Computed values

We ran DFT-r2SCAN on monoclinic Ca3AlN3 (space group P2_1/c, No. 14) and found that its percent change of axes for 1 percent of volume (a) is 0.29, its percent change of axes for 1 percent of volume (b) is 0.37 and its percent change of axes for 1 percent of volume (c) is 0.34. We ran r2SCAN+U on Ba2CrTaO6 (space group P63/mmc) and found that its percent change of axes for 1 percent of volume (a) is 0.34 and its percent change of axes for 1 percent of volume (c) is 0.31. We ran DFT-r2SCAN on anti-ThCr2Si2-type La2BiO2 and found that its percent change of axes for 1 percent of volume (a) is 0.28 and its percent change of axes for 1 percent of volume (c) is 0.45. When orthorhombic lanthanum gadolinium oxide (LaGdO3) (space group Pnma, No. 62) is calculated with DFT-r2SCAN, the percent change of axes for 1 percent of volume (a) is 0.23, the percent change of axes for 1 percent of volume (b) is 0.51 and the percent change of axes for 1 percent of volume (c) is 0.26. We ran r2SCAN+rVV10 on tetragonal CuIn2AsTe2 (space group I-4m2, No. 119) and found that its percent change of axes for 1 percent of volume (a) is 0.34 and its percent change of axes for 1 percent of volume (c) is 0.32. We ran DFT-r2SCAN on orthorhombic Ti3TaC4 (space group Cmmm, No. 65) and found that its percent change of axes for 1 percent of volume (a) is 0.33, its percent change of axes for 1 percent of volume (b) is 0.34 and its percent change of axes for 1 percent of volume (c) is 0.33. When tetragonal Ni3Pt5 (space group P4/mmm, No. 123) is calculated with DFT-r2SCAN, the percent change of axes for 1 percent of volume (a) is 0.29 and the percent change of axes for 1 percent of volume (c) is 0.41. When tetragonal lanthanum chromate(V) (LaCrO4) (space group I4_1/amd, No. 141) is calculated with r2SCAN+U, the percent change of axes for 1 percent of volume (a) is 0.44 and the percent change of axes for 1 percent of volume (c) is 0.12. We ran DFT-r2SCAN on tetragonal BaPtSn3 (space group I4mm, No. 107) and found that its percent change of axes for 1 percent of volume (a) is 0.35 and its percent change of axes for 1 percent of volume (c) is 0.31. When NdCuW2O8 (space group P-1) is calculated with DFT-r2SCAN, the percent change of axes for 1 percent of volume (a) is 0.29, the percent change of axes for 1 percent of volume (b) is -0.02 and the percent change of axes for 1 percent of volume (c) is 0.59. When HoCoSi2 (space group Cmcm) is calculated with DFT-r2SCAN, the percent change of axes for 1 percent of volume (a) is 0.44, the percent change of axes for 1 percent of volume (b) is 0.25 and the percent change of axes for 1 percent of volume (c) is 0.31. When WMo3S8 (space group P-6m2) is calculated with r2SCAN+rVV10, the percent change of axes for 1 percent of volume (a) is 0.10 and the percent change of axes for 1 percent of volume (c) is 0.80.